First-principles data

Pt4Ni3Sn(100) [I4/mmm, tetragonal], t_film = 3.9 Å / SevenNet-0 (machine-learned potential) / surface energy σ: 1.65 J m-2
TaGa2Al [I4/mmm], (100) surface, 15.2 Å film / HSE03 (remark: doubtful: it includes the strain energy of another functional's geometry) / surface energy σ: 1.73 J m-2